First-principles data

With r2SCAN meta-GGA, we obtain for a neutral missing Hg atom (VHg) (next to 4 Te) in Cd3 Hg3 Se1 Te5 (space group P1, triclinic) (24-atom cell) a mean outward shift of the defect site's first shell of neighbours of -0.251 Å and a largest shift of a host atom of 0.303 Å. With HSEsol, we obtain for As-site Sb (SbAs) in ordered InP₀.₅As₀.₅ (space group P4/mmm, tetragonal) (1 in 8) a density of states within about 0.4 eV of the Fermi level of 0.440 states/eV per atom. Calculations on Br6 Ca1 Cs1 Sb1 (space group P312, trigonal) with MACE-MPA-0 (machine-learned potential) yield an elastic constant C44 of 3.33 GPa, a Poisson's ratio (Hill average) of 0.319, a longitudinal speed of sound in a polycrystal of 2.169 km/s, a transverse speed of sound in a polycrystal of 1.119 km/s and an elastic Debye temperature of 104.8 K. Calculations on a neutral H interstitial in Y3PtAuAgIn3 (space group P3) (27-atom cell) with DFT (PBEsol) yield a density of states within about 0.4 eV of the Fermi level of 0.377 states/eV per atom. Calculations on a neutral Ti-on-Pt antisite defect (TiPt) in Pt1 Si2 Ti2 (space group P4/mbm, tetragonal) (30-atom cell, from the pure elements) with OFR2 (remark: doubtful: it includes the strain energy of another functional's geometry) yield a defect formation energy of 1.26 eV. Calculations on Ti substituting for Sc (site 1 of 3) in Sc2S3 (space group R-3) (1 in 12) with r2SCAN+SOC yield a calculated gap between filled and empty levels of 0.523 eV. With r2SCAN meta-GGA, we obtain for Li2TlAsS4 (space group I-42m) an elastic constant C44 of 12.33 GPa, a Poisson's ratio (Hill average) of 0.299, a longitudinal speed of sound in a polycrystal of 3.596 km/s, a transverse speed of sound in a polycrystal of 1.925 km/s and an elastic Debye temperature of 226.0 K. Calculations on the (100) surface of Bi3 Ca2 In2 (space group C2/m, monoclinic) (8.1 Å film) with HSE03 yield a density of states within about 0.2 eV of the Fermi level of 0.632 states/eV per atom.